Simulation summary

Task: estimate the r2SCAN result for Na$_4$Ga$_3$Ge$_3$O$_{12}$Cl sodalite.
Answer: nearest-neighbour bond length d(Ge–O) 1.75 Å, nearest-neighbour bond length d(Ga–O) 1.83 Å, nearest-neighbour bond length d(Na–O) 2.29 Å and nearest-neighbour bond length d(Na–Cl) 2.67 Å

Q: What does r2SCAN give for cubic LaAg$_4$Au (space group F-43m, no. 216)?
A: The La-5d N(E$_F$) per eV per La atom is 0.95, the La-4f N(E$_F$) per eV per La atom is 0.090, the Ag-4d N(E$_F$) per eV per Ag atom is 0.064 and the Au-5d N(E$_F$) per eV per Au atom is 0.029.

Q: What does r2SCAN give for tetragonal Y$_2$Ti$_2$O$_5$S$_2$ (space group I4/mmm, no. 139)?
A: The incompressibility is 142 GPa.

Task: estimate the r2SCAN result for monoclinic Zr$_2$CoIrAs$_2$ (space group Pm, no. 6).
Answer: occupation n_4d per Zr atom 3.1, band center ε_4d − E$_{VBM}$ of occupied Zr states -2.36 eV, occupation n_3d per Co atom 8.0, band center ε_3d − E$_{VBM}$ of occupied Co states -1.37 eV, occupation n_5d per Ir atom 8.0 and band center ε_5d − E$_{VBM}$ of occupied Ir states -2.90 eV